First-principles data

Calculations on a Cl atom (bonded to 3 Mo of the surface) of the adsorbed product of the step MoCl5 → MoCl4* + Cl* on clean Mo(110) (coverage 0.89 per nm²) with r2SCAN+rVV10 (remark: the product may have lower forms) yield a shortest bond length Cl-Mo (to the surface) of 2.46 Å, a longest bond length Cl-Mo (to the surface) of 2.63 Å and a height above the adsorbate-free surface's top heavy atom of 1.9 Å.